crystal  symmetry  case  method  remark  cell volume per atom [Å3/atom]
PtCo$_{2}$Mo  I4/mmm  5 GPa  SevenNet-l3i5 (machine-learned potential)  doubtful: it relaxed to a cell whose proportions differ from the given one's by over 8%  12.8
W$_{3}$MoBa$_{6}$O$_{18}$  R3  -  PBEsol  -  14.5
ReCs$_{3}$H$_{6}$  Fm$\bar{3}$m  -  r2SCAN  -  20.0
Pt$_{6}$MnIn$_{5}$  Immm  -  HSE06  -  17.3